Computed values

Ga$_{4}$Zr$_{8}$CN$_{3}$ (P-3m1), neutral point defect V$_{\mathrm{Ga}}$ (site 2 of 2), 48-atom host supercell; DFT-r2SCAN; density of states within about 0.4 eV of the Fermi level: 0.374 states/eV per atom
Zn$_{4}$AuPtLa$_{2}$ (Amm2), neutral point defect V$_{\mathrm{Au}}$, 32-atom simulation cell, with respect to the elemental phases; DFT-PBEsol; formation energy: 1.74 eV
CuRhTi$_{6}$ (I4/mmm), (100) surface plane, slab thickness = 4.3 Å; DFT-HSE06; density of states within about 0.2 eV of the Fermi level: 0.800 states/eV per atom
PdLuLiGe (F-43m), neutral point defect V$_{\mathrm{Ge}}$, 32-atom host supercell; DFT-r2SCAN; mean outward shift of the defect site's first shell of neighbours: 0.021 Å; largest shift of a host atom: 0.064 Å
GaFe (R-3m), point defect Mg$_{\mathrm{Ga}}$ (site 1 of 3), 1 out of 13; PBEsol+DMFT; largest lasting moment of a d shell in the paramagnet: 1.753 μB; largest instantaneous moment of a d shell: 2.297 μB
RbGeVCl$_{6}$ (P312), neutral point defect Cl$_{\mathrm{i}}$, 27-atom host supercell; DFT-r2SCAN; largest shift of a host atom: 0.873 Å
PbSi$_{2}$C$_{3}$ (P3m1), point defect Ga$_{\mathrm{Si}}$ (site 1 of 4), 1 out of 12; DFT-PBEsol; substitution energy: 1.17 eV
CoCaF$_{5}$ (C2/c), neutral point defect V$_{\mathrm{F}}$ (site 3 of 3), 28-atom simulation cell, with respect to the elemental phases; DFT-HSE06 (remark: not the ground state; doubtful: it includes the strain energy of another functional's geometry); formation energy: 2.83 eV
AlY$_{8}$ (I4/mmm), (100) surface plane, slab thickness = 10.4 Å; SCAN+rVV10; work function: 3.15 eV
PtSnO$_{4}$ (I4$_{1}$md), point defect S$_{\mathrm{O}}$ (next to 1 Pt and 2 Sn), 1 out of 16; HISS; calculated widest gap near the Fermi level: 3.005 eV; calculated gap between filled and empty levels: 3.005 eV
Y$_{8}$P$_{3}$S$_{4}$ (C2/m), neutral point defect H$_{\mathrm{i}}$, 30-atom simulation cell, with respect to the elemental phases; DFT-r2SCAN; formation energy: -0.45 eV
IrNi3 (P4/mmm), In substituting for Ir, 1 in 8; SevenNet-l3i5 (machine-learned potential); substitution energy: -0.34 eV